Q: What does r2SCAN + Kubo-Greenwood on PBEsol geometries give for structurally amorphous Al2Y (melt-quenched, static structure) (remark: this method missed its lab check on glasses; a learned potential made the glass)?
A: The residual resistivity is 174 micro-ohm cm.